Computed values

Calculations on a neutral Pd vacancy in UPd2S4 (space group C2/c) (28-atom cell, from the pure elements) with PBEsol yield a defect formation enthalpy ΔH_f of 0.67 eV.
Calculations on monoclinic SnGeSe4 (space group P2/m) with r2SCAN+D3(BJ) yield an a of 6.162 Å, a unit cell dimension b of 3.711 Å, a cell length c of 6.446 Å, a crystallographic density D_x of 5.714 g/cm³, a mean nearest-neighbour distance of 2.602 Å and a cell angle beta (conventional cell) of 90.10 degrees.
With PBEsol, we obtain for ScBiSe3 (space group P21/m) a V/N of 27.0 A^3/atom.
Calculations on a substitutional Pt impurity at the Co site (3-fold site) in rhombohedral Al4AgCo2 (space group R3m) (site fraction 1/8) with PET-OMat-S (machine-learned potential) yield a substitutional energy of -1.41 eV.
Calculations on the (311) surface of PtIn2 (space group Fm-3m) (5.8 Å film) with N12 yield a density of electronic states g(E) within roughly 0.2 eV on either side of the Fermi level of 0.630 states/eV per atom.
Calculations on a film, in (10-10) orientation, of Sn2MnY6 (film thickness ~14 Å, plane indexed on the ordered lattice) with HSE06 yield a calculated E_gap of 0.00 eV.
With MS0, we obtain for IrPdZnSn (space group I-4m2) (remark: doubtful: it includes the strain energy of another functional's geometry) a ΔH_f of -0.32 eV per atom.
With r2SCAN, we obtain for a neutral Al vacancy (next to 2 As and 2 Sb) in monoclinic AlIn2AsSb2 (space group Pm) (24-atom supercell) a mean outward NN displacement Δr around the defect of -0.217 Å and a maximum change in position of a host atom of 0.476 Å.